Simulation summary

Formula  Symmetry  Functional  Remark  Highest optical phonon frequency at Γ [cm^-1]
MoO(OH)  R3m  r2SCAN+U  without LO-TO splitting  2148